Formula; System; Functional; Remark; Transition level above valence band of amorphous InGaZnO4 (+4/+3) [eV]
V_O with 2 N substituting for 2 adjacent O, near the amorphous SiO2/amorphous InGaZnO4 interface; 6.4 Å into the a-InGaZnO4 from interface 1; r2SCAN; "one site in one model; a metastable level in HSE06; the glass itself may hold the carrier; a nearby site is lower; a lower state of another sort isn't counted; includes a wider rearrangement of the stack; an unsure charge correction; the same calculation in HSE06 missed its lab check"; 0.12